| Formula | Symmetry | Theory | Result |
|---|---|---|---|
| CaIrSn | P4/nmm, #129 | r2SCAN+rVV10 | energy of formation -0.61 eV/atom |
| Cu$_2$ZnSiTeS$_3$ | Pmn2$_1$, #31 | r²SCAN | net moment 0.00 μB/atom |